Simulation summary

K<sub>3</sub>RbSeTe<sub>4</sub> [No. 44], -1.5% biaxial strain in the (001) plane, other dimensions held
functional: HSE06
calculated energy gap: 1.15 eV

HfSn<sub>3</sub>S<sub>3</sub>Se<sub>5</sub> [No. 6]
functional: r2SCAN0
remark: doubtful: the step to a band edge, which was taken from another method's bands, may not hold here
calculated energy gap: 1.10 eV